Computed values

Task: estimate the optB88-vdW result for a neutral Zr vacancy (next to 3 C and 3 N) in Zr3NbC2N2 [P-6m2] (32-atom cell).
Answer: density of states within about 0.4 eV of the Fermi level 0.302 states/eV per atom

Q: What does MS1 give for CoIr2Cu3Al3 [Fmm2, No. 42]?
A: The density of states within about 0.4 eV of the Fermi level is 0.405 states/eV per atom.

Task: estimate the MN12-L result for rock-salt ScSe.
Answer: density of states within about 0.4 eV of the Fermi level 0.600 states/eV per atom

Q: What does r²SCAN give for Ti-site Pb in TiAu2 [I4/mmm, No. 139] (1 of 9 replaced)?
A: The density of states within about 0.4 eV of the Fermi level is 0.520 states/eV per atom, the spin polarisation near the Fermi level is 36.08 %, the net spin moment of the cell is 4.379 μB and the largest spin moment on one atom is 0.590 μB.

Task: estimate the SCAN+rVV10 result for a neutral interstitial B atom in V2Al [I4/mmm, No. 139] (periodic cell with 27 atoms).
Answer: density of states within about 0.4 eV of the Fermi level 0.805 states/eV per atom

Q: What does PBEsol give for NdGa6 [P4/nbm, No. 125]?
A: The density of states within about 0.4 eV of the Fermi level is 1.037 states/eV per atom, the spin polarisation near the Fermi level is 73.35 % and the largest spin moment on one atom is 3.085 μB.

Q: What does LDA give for Co-site Ru (site 4 of 4) in IrCo [R3m, No. 160] (doped with 25% ruthenium) (remark: not the ground state)?
A: The density of states within about 0.4 eV of the Fermi level is 1.205 states/eV per atom, the spin polarisation near the Fermi level is -17.95 %, the net spin moment of the cell is 4.428 μB and the largest spin moment on one atom is 1.522 μB.

Q: What does r²SCAN give for Se-site I (5-fold site) in Pd3Se4 [P-1, No. 2] (1 of 20 replaced)?
A: The density of states within about 0.4 eV of the Fermi level is 0.477 states/eV per atom.